Calculated properties

crystal  case  theory  remark  result
S-decorated O vacancy near the interface of amorphous SiO2 on amorphous InGaZnO4  0.3 Å into the amorphous SiO2 from interface 1  HSE06 hybrid DFT  one site in one model  net spin polarization N↑ − N↓ in charge state +1 1 μ_B; d_min of the S atom (bond to Si, q = +1) 2.181 Å; partial charge of the sulfur atom from intrinsic atomic orbitals, charge state +1 -0.27 e; largest Hirshfeld atomic magnetic moment, on S, in charge state +1 0.41 μ_B
interstitial O near the interface of SiO2 with the polar 4H-SiC faces, (0001) and (000-1)  0.7 Å into the amorphous SiO2 from interface 1, the Si face, (0001), of 4H-SiC against SiO2, bonded to 1 C + 1 Si at charge +2, bonded to 1 Si at charge -2  HSE06 hybrid DFT  one site in one model  net spin polarization N↑ − N↓ in charge state -2 0.00 μ_B; d_min of the O atom (bond to Si, q = -2) 1.555 Å; partial charge of the oxygen atom from intrinsic atomic orbitals, charge state -2 -1.00 e
gallium on the arsenic site near the interface of Al2O3 on cation-terminated In0.5Ga0.5As(001)  2.6 Å into the In0.5Ga0.5As from interface 1, the upper cation-terminated (001) face of In0.5Ga0.5As against Al2O3, at a site bonded to 2 Ga + 2 In  HSE06 hybrid DFT  one site in one model; its depth differs with its charge  net spin polarization N↑ − N↓ in charge state +1 1 μ_B; d_min of the Ga atom (bond to O, q = +1) 1.912 Å; partial charge of the gallium atom from intrinsic atomic orbitals, charge state +1 0.52 e; largest Hirshfeld atomic magnetic moment, on Ga, in charge state +1 0.27 μ_B
a Si vacancy near the interface of pseudomorphic Si0.5Ge0.5 on Si(001)  4.8 Å into the Si from interface 1, at a site bonded to 4 Si  HSE06 hybrid DFT  one site in one model  net spin polarization N↑ − N↓ in charge state -1 1 μ_B; minimum silicon–silicon separation across the vacancy in the -1 charge state 2.81 Å; largest Hirshfeld atomic magnetic moment, on Si, in charge state -1 0.43 μ_B
interstitial O near the interface of amorphous HfO2 on amorphous SiO2  6.0 Å into the amorphous HfO2 from interface 1, bonded to 2 O at charge +2, bonded to 3 Hf at charge -2  HSE06 hybrid DFT  one site in one model  net spin polarization N↑ − N↓ in charge state +2 0.00 μ_B; d(O–O), shortest bond of the O atom, q = +2 1.411 Å; partial charge of the oxygen atom from intrinsic atomic orbitals, charge state +2 -0.03 e
H_i close to the Ge(001)–HfO2 boundary  0.2 Å into the amorphous HfO2 from interface 1, the upper (001) face of Ge against HfO2, bonded to 1 O at charge +1, bonded to 1 O at charge -1  HSE06 hybrid DFT  one site in one model; its depth differs with its charge  net spin polarization N↑ − N↓ in charge state +1 0.00 μ_B; d_min of the H atom (bond to O, q = +1) 0.964 Å; partial charge of the hydrogen atom from intrinsic atomic orbitals, charge state +1 0.38 e